{"formula": "GaN", "case": "nearest-neighbor P(N)–P(N) pair, charge +1, spin 1/2, about Cs symmetry, nucleus: P with 4 Ga at 2.23 to 2.29 Å, part of the defect and with the most spin, mean of 2 alike", "xc": "DFT-HSE06", "remark": "this charge is never the stable one; the isotropic part lacks core polarization", "principal ³¹P hyperfine value (smallest in size) [MHz]": 31.6, "principal ³¹P hyperfine value (middle in size) [MHz]": 34.8, "principal ³¹P hyperfine value (largest in size) [MHz]": 393}
{"formula": "GaP", "case": "Ru(Ga), charge -1, spin 1, about C3v symmetry, nucleus: P with 1 Ru at 2.27 Å and 3 Ga at 2.36 to 2.37 Å, 2.27 Å from the atom with the most spin", "xc": "DFT-HSE06", "remark": "the ground state is unsure; the isotropic part lacks core polarization", "principal ³¹P hyperfine value (smallest in size) [MHz]": -35.7, "principal ³¹P hyperfine value (middle in size) [MHz]": -35.7, "principal ³¹P hyperfine value (largest in size) [MHz]": -47.5}